- dissociative electron attachment to gas-phase Cr(C₆H₆)(CO)₂ producing Cr(CO)₂⁻ and C₆H₆: r2SCAN-D4//ωB97X-D3(BJ) (remark: not checked against measurements; a ground state's spin is unsure) thermochemical threshold energy at 0 K 1.51 eV
- (101)-oriented alpha-cristobalite SiO₂ with 4.9 Q3 Si-OH surface sites per nm², band of the bend of CH bonded to two C and Hf (the 6th highest in wavenumber of 6 such; 3 modes per cell) at the reacting site before the step O-Hf(C5H5)(NMe2)(OH)* + H2O → O-Hf(C5H5)(OH)2* + HNMe2 (earlier: HfCp(NMe2)3 binds at O-H and loses NMe2 as HNMe2, then H2O replaces the grafted group's NMe2 with OH, releasing HNMe2), 1.6 nm² surface cell: DFT (PBEsol) (remark: not checked against measurements) infrared intensity (per cell, field normal to the surface) 34 km/mol
- I* on Si-terminated NiSi₂(111) with Ni preadsorbed at a coverage of 15.6 nm⁻², supercell area of 1.15 nm²: RPBE//rev-vdW-DF2 (remark: the same calculation in rev-vdW-DF2 missed its lab check on clean surfaces) adsorption energy (negative if bound) -2.31 eV, change in adsorption energy from the clean surface (positive if weaker) -0.25 eV
- GaSb (space group F-43m), in biaxial tension in (100), equal strains in the plane, free along its normal: DFT (r2SCAN) mean in-plane true stress (at 12% biaxial strain) 6.71 GPa, mean in-plane true stress (at 14% biaxial strain) 7.09 GPa, mean in-plane true stress (at 16% biaxial strain) 7.25 GPa, mean in-plane true stress (at 18% biaxial strain) 7.21 GPa, mean in-plane true stress (at 20% biaxial strain) 5.92 GPa
- bare Ir(111) slab, F atom (in F5W; bonded to W; F-W 1.83 Å; one of 2 alike) of the adsorbed product of the step WF6 → WF5* + F*, areal coverage of 0.98 per square nanometer: r2SCAN ΔSCF on r2SCAN+rVV10 geometries (remark: its lab check passed, but had no case like this; the product may have lower forms) core-level F 1s binding energy (from the Fermi level, calibrated to one measured line) 684.42 eV
- a-Ga-Zn-O (cation ratio Ga:Zn = 5:1), Ga atom (bonded to 5 O; 3.66 Å from the defect) at an O vacancy (charge 0; the missing O was bonded to 3 Ga; nearest metals Ga at 1.5 Å, Ga at 1.6 Å, Ga at 2.1 Å, Ga at 3.6 Å and Ga at 3.7 Å): HSE06 on r2SCAN geometries (remark: such values missed their lab check; a learned potential made the glass) quadrupole coupling C_Q of ⁷¹Ga 13.4 MHz
- amorphous In-Ga-Zn oxide (In:Ga:Zn = 1:1:2), hydroxyl's H at interstitial H (charge +1): LAK on r2SCAN geometries (remark: such values missed their lab check, which had only other elements; a learned potential made the glass; some sites include a lasting rearrangement of the glass) size of the quadrupole coupling C_Q of ²H (mean over 34 sites) 0.236 MHz, size of the quadrupole coupling C_Q of ²H (lowest of 34 sites) 0.143 MHz, size of the quadrupole coupling C_Q of ²H (highest of 34 sites) 0.308 MHz, scatter (1σ) of the size of the quadrupole coupling C_Q of ²H (over 34 sites) 0.049 MHz, size of the quadrupole coupling C_Q of ²H (mean over the 7 sites where its O is bonded to 2 In and 1 Zn) 0.247 MHz
- amorphous oxide with a metal composition of In:Ga:Zn = 1:3:2, O atom (neighbours Ga at 1.92 Å (which has 4 O), Ga at 1.94 Å (4 O), Zn at 2.01 Å (3 O), Zn at 2.07 Å (4 O); 3.51 Å from the defect) at an O vacancy holding one H (charge +1; as H on metal; the missing O was bonded to 1 Ga and 3 Zn; nearest metals Zn at 1.9 Å, Zn at 1.9 Å, Ga at 2.4 Å, Zn at 3.0 Å and Ga at 3.4 Å): DFT (r2SCAN) (remark: such values missed their lab check; a learned potential made the glass) quadrupole coupling C_Q of ¹⁷O 2.62 MHz, field-gradient asymmetry η 0.69
- gas-phase ligand exchange between IrCl(CO)₃ and SiH(CH₃)₃ to form IrH(CO)₃ and SiCl(CH₃)₃: ωB97M-V//ωB97X-D3(BJ) (remark: not checked against measurements) transition-state enthalpy at 298 K (relative to the separated reactants, singlet path, step 1 of 2) 17.1 kJ/mol
- P21/c HfO₂ co-doped with 6.25% La on the cation sublattice and 3.12% H on the anion sublattice, 0 GPa, Hf₃₀La₂O₆₂H₂ quasirandom supercell, single configuration: DFT (r2SCAN) (remark: not checked against measurements) shortest edge of the pseudocubic cell 5.146 Å, middle edge of the pseudocubic cell 5.212 Å, longest edge of the pseudocubic cell 5.311 Å
- WO(CH₃)Cl₃* + H* -> WOCl₃* + CH₄* on W (110): optB88-vdW//rev-vdW-DF2 (remark: this method puts whole depositions too far uphill) reaction energy (each species adsorbed separately) -0.40 eV
- adsorbate-free Pt(111) surface, ordered monolayer of the amine C6H7N (R-NH2 → RNH2*, R = phenyl): optB88-vdW on rev-vdW-DF2 geometries (remark: this kind of calculation missed its lab check; at one density or more, not every molecule is bonded to the surface) packing density with the lowest energy per molecule (out of 3.75, 4.28 and 5) 4.28 molecules/nm²